crystal & space group & method & remark & result \\
\hline
PbTl$_{2}$Br$_{2}$I$_{2}$ & C2/m, #12 & DFT (LDA) & - & calculated band gap 2.0 eV \\
Ir$_{2}$Ru & Cmcm, #63 & DFT (PBEsol) & - & density of states within about 0.4 eV of the Fermi level 1.016 states/eV per atom; Drude plasma energy (mean over directions) 7.953 eV; resistivity times mean free path, ρλ (mean over directions) 4.677 10⁻¹⁶ Ω m² \\
MoRbTeO$_{6}$ & P312, #149 & PET-OMat-S (machine-learned potential) & - & elastic constant C44 11.42 GPa; Poisson's ratio (Hill average) 0.362; longitudinal speed of sound in a polycrystal 3.936 km/s; transverse speed of sound in a polycrystal 1.832 km/s; elastic Debye temperature 236.1 K \\
PtMgZnSb & F-43m, #216 & PET-OMAD-S (machine-learned potential) & without LO-TO splitting & highest zone-center phonon 213 cm-1 \\
IrRb$_{4}$O$_{4}$ & C2/m, #12 & r2SCAN+rVV10 & - & largest spin moment on one atom 1.353 μB \\
InPt$_{2}$Sc$_{3}$ & P4/mmm, #123 & vdW-DF-C09 & - & formation energy -1.0 eV/atom \\
CrMn$_{2}$Mo$_{6}$W$_{3}$ & Imm2, #44 & DFT (PBEsol) & - & volume 14 Å³/atom \\
rubidium tetrachlorozincate & I4/mmm, #139 & DFT (r2SCAN) & without LO-TO splitting & highest zone-center phonon 220 cm-1 \\